Simulation summary

According to PET-OMat-S (machine-learned potential), NbCs2Br2I4 (C2/m) (remark: without LO-TO splitting) has a highest Γ-point phonon frequency of 230 cm-1. At the PBEsol+DMFT level, PtNi (I41/amd) shows a maximum long-time d-shell magnetic moment in the paramagnetic phase of 0.295 μ_B, a max. instantaneous d moment of 1.056 μ_B and a quasiparticle mass renormalization of 1.558. At the r2SCAN+D3(BJ) level, the (100) surface of MgCaSb2 (Pmmn) (8.7 Å film) shows a valence band maximum below the vacuum level of 3.9 eV. At the SevenNet-l3i5 (machine-learned potential) level, Sn replacing Ga (Sn_{Ga}) (site 1 of 2) in Ga2ZnIr4Fe (P4/mmm) (1 in 8) (remark: doubtful: it relaxed to a cell whose proportions differ from the given one's by over 8%) shows a ΔE_sub of 0.9 eV. According to DFT-LDA, Cu2Ti4O (Fd-3m) (remark: doubtful: it includes the strain energy of another functional's geometry) has an enthalpy of formation of -1.0 eV atom⁻¹. At the r2SCAN+D3(BJ)+SOC level, RhAuCuZn (F-43m) shows a mean density of states in a window of roughly ±0.2 eV centred on E_F of 0.200 states/eV per atom and an average band velocity magnitude at E_F of 8.391 10⁵ m/s. At the hybrid DFT (HSE06) level, the (001) surface of YZr5In6 (Immm) (13.4 Å film) shows a mean density of states in a window of roughly ±0.2 eV centred on E_F of 0.637 states/eV per atom. According to hybrid DFT (HSE06), the (100) surface of GaCu2AsSe4 (I-42m) (14.2 Å film) (remark: doubtful: it includes the strain energy of another functional's geometry) has a surface energy of 0.4 J m-2. At the hybrid DFT (HSE06) level, Al2Ga2B2AsP5 (C2) shows a calculated band-gap energy of 1.4 eV. According to DFT (PBEsol), Si substituting for As (next to 1 Ga and 3 In) in In2Ga2BAs5 (R3m) (5% Si) has a mean density of states in a window of roughly ±0.4 eV centred on E_F of 0.101 states/eV per atom. According to DFT (PBEsol), Mo2TiZr3N6 (C2/m) has a calculated band-gap energy of 0.0 eV. According to PET-OMat-S (machine-learned potential), Zn2Cd3Se2Te3 (Imm2) has an average volume per atom of 31 Å3/atom. At the DFT (r2SCAN) level, a neutral interstitial C atom (C_{i}) in Rh2IrV (P4/mmm) (32-atom cell) shows a mean density of states in a window of roughly ±0.4 eV centred on E_F of 0.653 states/eV per atom. According to HISS, a neutral Mo vacancy (V_{Mo}) (site 2 of 3) in Rh5Mo3 (Amm2) (32-atom cell) has a mean density of states in a window of roughly ±0.4 eV centred on E_F of 0.494 states/eV per atom. According to hybrid DFT (HSE06), Te replacing Al (Te_{Al}) in chalcopyrite AlCuSe2 (I-42d) (1 in 8) (remark: doubtful: it includes the strain energy of another functional's geometry) has a ΔE_sub of 4.5 eV. At the HSEsol level, a (010) film of Mg5Rh6Bi (about 13 Å thick ({110} on the underlying cubic axes), with Cd for the outermost Mg) (remark: doubtful) shows a mean density of states in a window of roughly ±0.2 eV centred on E_F of 0.318 states/eV per atom.